{"compound": "aqueous-phase attack of the HF2⁻ ion that cleaves the Si–N bond of Si(NH2)3-NHSiH3 (a cluster representing silicon nitride)", "system": "1 M etchant, 3 more waters treated explicitly, associative channel", "method": "DLPNO-CCSD(T)/CBS//B3LYP-D4 plus ωB97M-V/SMD solvation", "remark": "this method missed its lab check; the change with temperature is unreliable; probably overstates the barrier, as another protonated group would leave first; ωB97M-V's Si-N barriers are far below those from measured etch rates", "decadic logarithm of the Eyring–Polanyi rate per bond in s⁻¹ at 80 °C with etchant at 1 mol dm⁻³": 2.7}